First-principles data

When ZrHfO4 (P-4m2) is calculated with r²SCAN (remark: doubtful: it includes the strain energy of another functional's geometry), the energy of formation is -3.8 eV/atom. We ran GGA-PBE on Fe6GeSi (P4/mmm) ((001)-plane biaxial strain: -1%) and found that its density of states within about 0.2 eV of the Fermi level is 0.728 states/eV per atom, its spin polarisation near the Fermi level is -61.85 %, its largest spin moment on one atom is 2.156 μB, its energy relative to the unstrained cell is 1.329 meV/atom and its mean in-plane stress, positive in tension is -1.847 GPa. When GeSi2 (P-3m1) (+2% biaxial strain in the (0001) plane, other dimensions held) is calculated with GGA-PBEsol (remark: without LO-TO splitting), the top optical phonon is 476 cm-1. When VNb4C2N3 (P-6m2) is calculated with MACE-MPA-0 (machine-learned potential), the bulk modulus is 356 GPa.